With HSE06 on r²SCAN geometries, we obtain for an O atom (bonded to 3 In and 1 Ga; to 2 In and 1 Ga without the defect; 2.59 Å from the defect) at interstitial H (charge -1; as a hydroxyl; nearest metals Ga at 2.3 Å, Zn at 2.4 Å, Zn at 2.5 Å, Ga at 2.6 Å and In at 2.8 Å) in amorphous oxide with a metal composition of In:Ga:Zn = 1:1:2 (remark: such values missed their lab check; a learned potential made the glass; metals trap two of the electrons, and in HSE06 such forms are almost never as stable as charge +1; includes a lasting rearrangement of the glass) a C_Q (e²qQ/h) of ¹⁷O of 3.56 MHz. Calculations on an O atom (bonded to 1 In and 2 Zn; 3.92 Å from the defect) at an O vacancy holding two H (charge +2; as one H on metal and a hydroxyl; the missing O was bonded to 2 In and 1 Ga; nearest metals Ga at 1.7 Å, In at 2.0 Å, In at 2.3 Å, In at 3.6 Å and Zn at 4.6 Å) in InGaZnO<sub>4</sub> in a low-density amorphous state at 4.75 g/cm³ with LAK on r²SCAN geometries (remark: such values missed their lab check; a learned potential made the glass) yield a C_Q (e²qQ/h) of ¹⁷O of 4.22 MHz. Calculations on an O atom (of a hydroxyl; neighbours Zn at 2.03 Å (which has 6 O), In at 2.16 Å (5 O); H at 0.968 Å; 0.97 Å from the defect) at interstitial H (charge -1; as a hydroxyl; nearest metals Zn at 2.5 Å, In at 2.6 Å, In at 2.6 Å, Ga at 2.7 Å and Zn at 2.9 Å) in amorphous In-Ga-Zn oxide (In:Ga:Zn = 5:1:6) with LAK on r²SCAN geometries (remark: such values missed their lab check; a learned potential made the glass; it may ionize in a larger cell; metals trap two of the electrons, and in HSE06 such forms are almost never as stable as charge +1) yield a C_Q (e²qQ/h) of ¹⁷O of -7.01 MHz and an EFG asymmetry parameter η of 0.39. Calculations on an O atom (bonded to 2 Ga and 2 Zn; 3.15 Å from the defect) at an O vacancy holding one H (charge -1; as H on metal; the missing O was bonded to 1 Ga and 2 Zn; nearest metals Ga at 1.5 Å, Zn at 1.7 Å, Zn at 1.8 Å, Zn at 2.7 Å and Ga at 3.3 Å) in amorphous oxide with a metal composition of In:Ga:Zn = 1:3:6 with HSE06 on r²SCAN geometries (remark: such values missed their lab check; a learned potential made the glass; metals trap two of the electrons, and in HSE06 such forms are almost never as stable as charge +1) yield a C_Q (e²qQ/h) of ¹⁷O of 2.99 MHz. With HSE06 on r²SCAN geometries, we obtain for an O atom (bonded to 4 Zn; 3.24 Å from the defect) at an O vacancy (charge 0; the missing O was bonded to 1 Ga and 2 Zn; nearest metals Ga at 1.5 Å, Zn at 1.7 Å, Zn at 1.7 Å, Zn at 3.4 Å and Zn at 3.4 Å) in amorphous oxide with a metal composition of In:Ga:Zn = 1:1:4 (remark: such values missed their lab check; a learned potential made the glass) a C_Q (e²qQ/h) of ¹⁷O of 1.48 MHz. With r2SCAN meta-GGA, we obtain for an O atom (bonded to 1 In and 2 Ga; 2.40 Å from the defect) at interstitial H (charge -1; as a hydroxyl; nearest metals Zn at 2.3 Å, Zn at 2.6 Å, Zn at 2.6 Å, In at 2.7 Å and Ga at 3.0 Å) in amorphous oxide with a metal composition of In:Ga:Zn = 5:1:3 (remark: such values missed their lab check; a learned potential made the glass; it may ionize in a larger cell; metals trap two of the electrons, and in HSE06 such forms are almost never as stable as charge +1) a C_Q (e²qQ/h) of ¹⁷O of 5.20 MHz and an EFG asymmetry parameter η of 0.69. With LAK on r²SCAN geometries, we obtain for an O atom (bonded to 4 In at 2.12 to 2.45 Å) in amorphous oxide with a metal composition of In:Ga:Zn = 2:3:1 (defect-free, quenched sample 2) (remark: such values missed their lab check; a learned potential made the glass) a C_Q (e²qQ/h) of ¹⁷O of 2.73 MHz. Calculations on an O atom (bonded to 4 In; 3.41 Å from the defect) at an O vacancy holding one H (charge +1; as H on metal; the missing O was bonded to 3 In and 1 Ga; nearest metals Ga at 1.8 Å, In at 2.3 Å, In at 2.4 Å, In at 2.8 Å and In at 3.7 Å) in amorphous InGaO_x (In/Ga = 3/1) with r2SCAN meta-GGA (remark: such values missed their lab check; a learned potential made the glass) yield a C_Q (e²qQ/h) of ¹⁷O of 3.77 MHz and an EFG asymmetry parameter η of 0.83. Calculations on an O atom (bonded to 2 In and 2 Zn at 1.92 to 2.36 Å) in amorphous InZnO_x (In/Zn = 1/1) (defect-free, quenched sample 1) with LAK on r²SCAN geometries (remark: such values missed their lab check; a learned potential made the glass) yield a C_Q (e²qQ/h) of ¹⁷O of 2.59 MHz. Calculations on an O atom (bonded to 2 In and 1 Ga; 3.06 Å from the defect) at an O vacancy holding two H (charge 0; as two H on metals; the missing O was bonded to 4 In; nearest metals In at 1.9 Å, In at 2.2 Å, In at 2.4 Å, In at 2.4 Å and Ga at 3.4 Å) in amorphous In-Ga-Zn oxide (In:Ga:Zn = 3:1:2) with LAK on r²SCAN geometries (remark: such values missed their lab check; a learned potential made the glass) yield a C_Q (e²qQ/h) of ¹⁷O of 3.61 MHz. Calculations on an O atom (bonded to 4 In; 3.01 Å from the defect) at interstitial H (charge +1; as a hydroxyl; nearest metals In at 2.5 Å, In at 2.6 Å, In at 2.7 Å, In at 2.8 Å and In at 3.0 Å) in In<sub>2</sub>O<sub>3</sub> (amorphous) with r2SCAN meta-GGA (remark: such values missed their lab check; a learned potential made the glass; the sign means little, as η is near 1) yield a C_Q (e²qQ/h) of ¹⁷O of -2.21 MHz and an EFG asymmetry parameter η of 0.98. With LAK on r²SCAN geometries, we obtain for an O atom (bonded to 2 Ga; to 2 Ga and 1 Zn without the defect; 1.34 Å from the defect) at interstitial H (charge -1; as a hydroxyl; nearest metals Zn at 2.3 Å, Ga at 2.4 Å, Ga at 2.4 Å, In at 2.8 Å and In at 2.9 Å) in amorphous oxide with a metal composition of In:Ga:Zn = 2:2:1 (remark: such values missed their lab check; a learned potential made the glass; it may ionize in a larger cell; metals trap two of the electrons, and in HSE06 such forms are almost never as stable as charge +1) a C_Q (e²qQ/h) of ¹⁷O of -5.71 MHz.